DFT results

* InGa2Al2As5 (No. 160): DFT-LDA bulk modulus 71 GPa
* InGa2Al3As6 (No. 6), neutral vacancy on the As sublattice (site 5 of 6), 24-atom cell: GGA-PBE (remark: doubtful) net spin moment of the cell 0.190 μB, largest spin moment on one atom 0.048 μB
* GeSi5N8 (No. 6), neutral Ar interstitial defect, 28-atom cell: HSE06@PBE theoretical widest gap near the Fermi level 5.486 eV, theoretical gap between filled and empty levels 5.486 eV
* LaTaO4 (Cmc21): GGA-PBEsol formation energy -3.3 eV/atom
* CdZnSeTe (No. 160), neutral Te-on-Se antisite defect, 28-atom cell, from the pure elements: GGA-PBE formation energy 0.5 eV
* SrAgAs (No. 194), Pb on the Ag site, 1 in 8: r2SCAN meta-GGA substitution energy 1.6 eV
* GeTe, (11-20) film, about 10 Å thick: GGA-PBEsol ionization potential 4.8 eV
* GeSi3C (No. 8): GGA-PBEsol density of states within about 0.2 eV of the Fermi level 0.052 states/eV per atom